- sapphire (aluminum(III) oxide), Hf–Ca complex (Hf_Al–Ca_Al), charge +2, spin 1, about C1 symmetry, nucleus: Ca with 6 O at 2.06 to 2.38 Å, part of the defect, 4.13 Å from the atom with the most spin: r²SCAN on HSE06 geometries CQ(⁴³Ca) 4.43 MHz, Voronoi spin population of the atom 0.030 electrons